K(NH3)2NH2 (space group C2221), conduction electrons by HSE06 with spin–orbit coupling -> Seebeck coefficient at 900 K (doping 1e+18 per cm³) -542 μV/K, Seebeck coefficient at 900 K (doping 1e+19 per cm³) -345 μV/K, Seebeck coefficient at 900 K (doping 1e+20 per cm³) -162 μV/K
cinnabar (mercury sulfide) (space group P3221), p-type carriers by HSE06 with spin–orbit coupling -> Seebeck coefficient at 900 K (doping 1e+18 per cm³) 755 μV/K, Seebeck coefficient at 900 K (doping 1e+19 per cm³) 557 μV/K, Seebeck coefficient at 900 K (doping 1e+20 per cm³) 359 μV/K, Seebeck coefficient at 900 K (doping 1e+21 per cm³) 166 μV/K
Li5NbO5 (space group C2/c), p-type carriers by r2SCAN with spin–orbit coupling -> Seebeck coefficient at 900 K (doping 1e+18 per cm³) 861 μV/K, Seebeck coefficient at 900 K (doping 1e+19 per cm³) 663 μV/K, Seebeck coefficient at 900 K (doping 1e+20 per cm³) 464 μV/K, Seebeck coefficient at 900 K (doping 1e+21 per cm³) 266 μV/K
chalcopyrite zinc silicon nitride, conduction electrons by r2SCAN with spin–orbit coupling -> Seebeck coefficient at 900 K (doping 1e+18 per cm³) -559 μV/K, Seebeck coefficient at 900 K (doping 1e+19 per cm³) -363 μV/K, Seebeck coefficient at 900 K (doping 1e+20 per cm³) -180 μV/K
CsAg3Se2 (space group C2/m), p-type carriers by r2SCAN with spin–orbit coupling (remark: The undoped crystal's own electrons and holes change the coefficient by 10 μV/K or more up to 10¹⁸ per cm³ at 600 K and up to 10¹⁹ at 900 K, and the second set's often at heavier doping and lower temperature too. Those values, of which some even have their sign reversed, hang on the gap, and on giving electrons and holes the same relaxation time. r2SCAN usually makes a gap too narrow. HSE06 gives these bands a gap of 0.94 eV) -> Seebeck coefficient at 900 K (doping 1e+18 per cm³) -121 μV/K, Seebeck coefficient at 900 K (doping 1e+19 per cm³) 262 μV/K, Seebeck coefficient at 900 K (doping 1e+20 per cm³) 297 μV/K, Seebeck coefficient at 900 K (doping 1e+21 per cm³) 132 μV/K
LaScO2S (space group P4mm), electrons by r2SCAN with spin–orbit coupling -> Seebeck coefficient at 900 K (doping 1e+18 per cm³) -746 μV/K, Seebeck coefficient at 900 K (doping 1e+19 per cm³) -548 μV/K, Seebeck coefficient at 900 K (doping 1e+20 per cm³) -354 μV/K, Seebeck coefficient at 900 K (doping 1e+21 per cm³) -186 μV/K
RhSnS (space group P21/c), conduction electrons by HSE06 with spin–orbit coupling -> Seebeck coefficient at 900 K (doping 1e+18 per cm³) 196 μV/K, Seebeck coefficient at 900 K (doping 1e+19 per cm³) 59 μV/K, Seebeck coefficient at 900 K (doping 1e+20 per cm³) -341 μV/K, Seebeck coefficient at 900 K (doping 1e+21 per cm³) -189 μV/K
langasite-type BNGS, p-type carriers by HSE06 with spin–orbit coupling -> Seebeck coefficient at 900 K (doping 1e+18 per cm³) 814 μV/K, Seebeck coefficient at 900 K (doping 1e+19 per cm³) 616 μV/K, Seebeck coefficient at 900 K (doping 1e+20 per cm³) 418 μV/K, Seebeck coefficient at 900 K (doping 1e+21 per cm³) 221 μV/K
SrSnF6 (space group Fm-3m), p-type carriers by HSE06 with spin–orbit coupling (remark: The holes are so heavy that they may hop rather than move in bands, which the calculation assumes) -> Seebeck coefficient at 900 K (doping 1e+18 per cm³) 909 μV/K, Seebeck coefficient at 900 K (doping 1e+19 per cm³) 711 μV/K, Seebeck coefficient at 900 K (doping 1e+20 per cm³) 512 μV/K, Seebeck coefficient at 900 K (doping 1e+21 per cm³) 313 μV/K
CuInZrSe3 (space group Cmcm), p-type carriers by r2SCAN with spin–orbit coupling (remark: The undoped crystal's own electrons and holes change the coefficient by 10 μV/K or more up to 10¹⁹ per cm³ at 600 K and up to 10²⁰ at 900 K, and the second set's often at heavier doping and lower temperature too. Those values hang on the gap, and on giving electrons and holes the same relaxation time. r2SCAN usually makes a gap too narrow. HSE06 gives these bands a gap of 0.78 eV) -> Seebeck coefficient at 900 K (doping 1e+18 per cm³) 0 μV/K, Seebeck coefficient at 900 K (doping 1e+19 per cm³) 123 μV/K, Seebeck coefficient at 900 K (doping 1e+20 per cm³) 267 μV/K, Seebeck coefficient at 900 K (doping 1e+21 per cm³) 115 μV/K
KSn2(PO4)3 (space group R-3), p-type carriers by r2SCAN with spin–orbit coupling (remark: The holes are so heavy that they may hop rather than move in bands, which the calculation assumes) -> Seebeck coefficient at 900 K (doping 1e+18 per cm³) 872 μV/K, Seebeck coefficient at 900 K (doping 1e+19 per cm³) 674 μV/K, Seebeck coefficient at 900 K (doping 1e+20 per cm³) 476 μV/K, Seebeck coefficient at 900 K (doping 1e+21 per cm³) 279 μV/K
Ag2MgGeTe4 (space group I-42m), conduction electrons by r2SCAN with spin–orbit coupling (remark: The undoped crystal's own electrons and holes change the coefficient by 10 μV/K or more up to 10¹⁹ per cm³ at 600 K and up to 10²⁰ at 900 K, and the second set's often at heavier doping and lower temperature too. Those values hang on the gap, and on giving electrons and holes the same relaxation time. r2SCAN usually makes a gap too narrow. HSE06 gives these bands a gap of 0.60 eV) -> Seebeck coefficient at 900 K (doping 1e+18 per cm³) -47 μV/K, Seebeck coefficient at 900 K (doping 1e+19 per cm³) -131 μV/K, Seebeck coefficient at 900 K (doping 1e+20 per cm³) -202 μV/K, Seebeck coefficient at 900 K (doping 1e+21 per cm³) -87 μV/K
topaz (Al2SiO4F2), conduction electrons by HSE06 with spin–orbit coupling -> Seebeck coefficient at 900 K (doping 1e+18 per cm³) -533 μV/K, Seebeck coefficient at 900 K (doping 1e+19 per cm³) -337 μV/K, Seebeck coefficient at 900 K (doping 1e+20 per cm³) -155 μV/K
Ag2Zn2TeO6 (space group C2/m), holes by HSE06 with spin–orbit coupling -> Seebeck coefficient at 900 K (doping 1e+18 per cm³) 735 μV/K, Seebeck coefficient at 900 K (doping 1e+19 per cm³) 536 μV/K, Seebeck coefficient at 900 K (doping 1e+20 per cm³) 339 μV/K, Seebeck coefficient at 900 K (doping 1e+21 per cm³) 148 μV/K
Ag5(PO4)Te (space group P4/nmm), electrons by r2SCAN with spin–orbit coupling (remark: The undoped crystal's own electrons and holes change the coefficient by 10 μV/K or more up to 10¹⁸ per cm³ at 900 K, and the second set's often at heavier doping and lower temperature too. Those values hang on the gap, and on giving electrons and holes the same relaxation time. r2SCAN usually makes a gap too narrow. HSE06 gives these bands a gap of 1.37 eV) -> Seebeck coefficient at 900 K (doping 1e+18 per cm³) -249 μV/K, Seebeck coefficient at 900 K (doping 1e+19 per cm³) -293 μV/K, Seebeck coefficient at 900 K (doping 1e+20 per cm³) -132 μV/K
thallium cadmium chloride (space group Pnma), conduction electrons by r2SCAN with spin–orbit coupling -> Seebeck coefficient at 900 K (doping 1e+18 per cm³) -641 μV/K, Seebeck coefficient at 900 K (doping 1e+19 per cm³) -443 μV/K, Seebeck coefficient at 900 K (doping 1e+20 per cm³) -245 μV/K, Seebeck coefficient at 900 K (doping 1e+21 per cm³) -78 μV/K
Cs2Hg3S4 (space group Ibam), conduction electrons by r2SCAN with spin–orbit coupling -> Seebeck coefficient at 900 K (doping 1e+18 per cm³) -498 μV/K, Seebeck coefficient at 900 K (doping 1e+19 per cm³) -303 μV/K, Seebeck coefficient at 900 K (doping 1e+20 per cm³) -130 μV/K
Cs2HgPdCl6 (space group I4/mmm), electrons by r2SCAN with spin–orbit coupling (remark: The undoped crystal's own electrons and holes change the coefficient by 10 μV/K or more up to 10¹⁸ per cm³ at 900 K, and the second set's often at heavier doping and lower temperature too. Those values hang on the gap, and on giving electrons and holes the same relaxation time. r2SCAN usually makes a gap too narrow. HSE06 gives these bands a gap of 2.15 eV) -> Seebeck coefficient at 900 K (doping 1e+18 per cm³) -524 μV/K, Seebeck coefficient at 900 K (doping 1e+19 per cm³) -521 μV/K, Seebeck coefficient at 900 K (doping 1e+20 per cm³) -326 μV/K, Seebeck coefficient at 900 K (doping 1e+21 per cm³) -136 μV/K
Sc3TlC (space group Pm-3m), conduction electrons by HSE06 with spin–orbit coupling -> Seebeck coefficient at 900 K (doping 1e+18 per cm³) 10 μV/K, Seebeck coefficient at 900 K (doping 1e+19 per cm³) 6 μV/K, Seebeck coefficient at 900 K (doping 1e+20 per cm³) -28 μV/K, Seebeck coefficient at 900 K (doping 1e+21 per cm³) -110 μV/K
SrHfV2O8 (space group C2/m), conduction electrons by HSE06 with spin–orbit coupling -> Seebeck coefficient at 900 K (doping 1e+18 per cm³) -676 μV/K, Seebeck coefficient at 900 K (doping 1e+19 per cm³) -478 μV/K, Seebeck coefficient at 900 K (doping 1e+20 per cm³) -282 μV/K, Seebeck coefficient at 900 K (doping 1e+21 per cm³) -102 μV/K
La2HfN2S2 (space group I4/mmm), conduction electrons by HSE06 with spin–orbit coupling -> Seebeck coefficient at 900 K (doping 1e+18 per cm³) -610 μV/K, Seebeck coefficient at 900 K (doping 1e+19 per cm³) -413 μV/K, Seebeck coefficient at 900 K (doping 1e+20 per cm³) -223 μV/K, Seebeck coefficient at 900 K (doping 1e+21 per cm³) -87 μV/K
tellurium trioxide (space group Pnma), p-type carriers by HSE06 with spin–orbit coupling -> Seebeck coefficient at 900 K (doping 1e+18 per cm³) 850 μV/K, Seebeck coefficient at 900 K (doping 1e+19 per cm³) 652 μV/K, Seebeck coefficient at 900 K (doping 1e+20 per cm³) 454 μV/K, Seebeck coefficient at 900 K (doping 1e+21 per cm³) 257 μV/K
SnSO4 (space group Pnma), holes by HSE06 with spin–orbit coupling -> Seebeck coefficient at 900 K (doping 1e+18 per cm³) 766 μV/K, Seebeck coefficient at 900 K (doping 1e+19 per cm³) 568 μV/K, Seebeck coefficient at 900 K (doping 1e+20 per cm³) 370 μV/K, Seebeck coefficient at 900 K (doping 1e+21 per cm³) 178 μV/K
BaAg2SnSe4 (space group I222), p-type carriers by r2SCAN with spin–orbit coupling (remark: The undoped crystal's own electrons and holes change the coefficient by 10 μV/K or more up to 10¹⁸ per cm³ at 600 K and up to 10¹⁹ at 900 K, and the second set's often at heavier doping and lower temperature too. Those values hang on the gap, and on giving electrons and holes the same relaxation time. r2SCAN usually makes a gap too narrow. HSE06 gives these bands a gap of 0.88 eV) -> Seebeck coefficient at 900 K (doping 1e+18 per cm³) 87 μV/K, Seebeck coefficient at 900 K (doping 1e+19 per cm³) 285 μV/K, Seebeck coefficient at 900 K (doping 1e+20 per cm³) 148 μV/K
clinoenstatite (MgSiO3) (space group P21/c), holes by r2SCAN with spin–orbit coupling (remark: The holes are so heavy that they may hop rather than move in bands, which the calculation assumes) -> Seebeck coefficient at 900 K (doping 1e+18 per cm³) 804 μV/K, Seebeck coefficient at 900 K (doping 1e+19 per cm³) 605 μV/K, Seebeck coefficient at 900 K (doping 1e+20 per cm³) 407 μV/K, Seebeck coefficient at 900 K (doping 1e+21 per cm³) 208 μV/K
Se2S (space group C2), electrons by r2SCAN with spin–orbit coupling -> Seebeck coefficient at 900 K (doping 1e+18 per cm³) -704 μV/K, Seebeck coefficient at 900 K (doping 1e+19 per cm³) -509 μV/K, Seebeck coefficient at 900 K (doping 1e+20 per cm³) -318 μV/K, Seebeck coefficient at 900 K (doping 1e+21 per cm³) -161 μV/K
Rb5SiO4(OH) (space group C2/m), p-type carriers by r2SCAN with spin–orbit coupling (remark: The holes are so heavy that they may hop rather than move in bands, which the calculation assumes) -> Seebeck coefficient at 900 K (doping 1e+18 per cm³) 839 μV/K, Seebeck coefficient at 900 K (doping 1e+19 per cm³) 641 μV/K, Seebeck coefficient at 900 K (doping 1e+20 per cm³) 442 μV/K, Seebeck coefficient at 900 K (doping 1e+21 per cm³) 242 μV/K
InPO4·H2O (space group P-1), p-type carriers by HSE06 with spin–orbit coupling (remark: The holes are so heavy that they may hop rather than move in bands, which the calculation assumes) -> Seebeck coefficient at 900 K (doping 1e+18 per cm³) 834 μV/K, Seebeck coefficient at 900 K (doping 1e+19 per cm³) 636 μV/K, Seebeck coefficient at 900 K (doping 1e+20 per cm³) 438 μV/K, Seebeck coefficient at 900 K (doping 1e+21 per cm³) 240 μV/K
potassium hexahydro-closo-hexaborate (space group Fm-3m), conduction electrons by r2SCAN with spin–orbit coupling -> Seebeck coefficient at 900 K (doping 1e+18 per cm³) -797 μV/K, Seebeck coefficient at 900 K (doping 1e+19 per cm³) -598 μV/K, Seebeck coefficient at 900 K (doping 1e+20 per cm³) -402 μV/K, Seebeck coefficient at 900 K (doping 1e+21 per cm³) -221 μV/K
C2H3CuN4 (space group P21/c), electrons by HSE06 with spin–orbit coupling -> Seebeck coefficient at 900 K (doping 1e+18 per cm³) -719 μV/K, Seebeck coefficient at 900 K (doping 1e+19 per cm³) -521 μV/K, Seebeck coefficient at 900 K (doping 1e+20 per cm³) -324 μV/K, Seebeck coefficient at 900 K (doping 1e+21 per cm³) -133 μV/K
ordered Sr0.5Ca0.5O2 (space group C2), p-type carriers by HSE06 with spin–orbit coupling -> Seebeck coefficient at 900 K (doping 1e+18 per cm³) 810 μV/K, Seebeck coefficient at 900 K (doping 1e+19 per cm³) 612 μV/K, Seebeck coefficient at 900 K (doping 1e+20 per cm³) 416 μV/K, Seebeck coefficient at 900 K (doping 1e+21 per cm³) 236 μV/K
ordered MgSn0.5Ge0.5N2 (space group Pmn21), conduction electrons by r2SCAN with spin–orbit coupling -> Seebeck coefficient at 900 K (doping 1e+18 per cm³) -436 μV/K, Seebeck coefficient at 900 K (doping 1e+19 per cm³) -244 μV/K, Seebeck coefficient at 900 K (doping 1e+20 per cm³) -91 μV/K